Simulation summary

| Formula | Space group | System | Functional | Remark | Largest spin moment on one atom [μB] |
|---|---|---|---|---|---|
| (0001) AmCl$_{3}$ surface | P6$_{3}$/m, No. 176 | t$_{film}$ = 6.2 Å | LDA+U | doubtful: the result may have an error that comes from the set-up or the analysis | 5.990 |